{"formula": "orthorhombic Na₃Al₁₆Ge₂", "sg": "Cmmm, No. 65", "xc": "r2SCAN+rVV10", "bulk modulus [GPa]": 49}
{"formula": "orthorhombic RaCu₂TiS₄", "sg": "P222₁, No. 17", "xc": "r2SCAN+rVV10", "density [g/cm³]": 4.53, "energy above competing phases [meV/atom]": -11, "cohesive energy [eV/atom]": 4.73}
{"formula": "Zr12Pb5C8", "sg": "P63/mmc", "xc": "r²SCAN", "density [g/cm³]": 8.50, "energy above competing phases [meV/atom]": 21, "cohesive energy [eV/atom]": 6.57, "states at Fermi level [per eV per atom]": 0.27}
{"formula": "triclinic Tl₂₃Cu₈TcBr₄₈", "sg": "P-1, No. 2", "xc": "r2SCAN+U+rVV10", "formation energy [eV/atom]": -0.73}